DFT results

Compound & Symmetry & System & Method & ħω_p (DMFT, σ(ω) integrated from 0 to 0.5 eV) [eV] \\
\hline
rhombohedral O6 Ti3 V1 & R-3, No. 148 & double counting: following, kelvin: 1000, wavelength: 633 & r²SCAN+DMFT at 1000 K with no U on the anions, paramagnetic, from the conductivity under 0.5 eV & 2.11 \\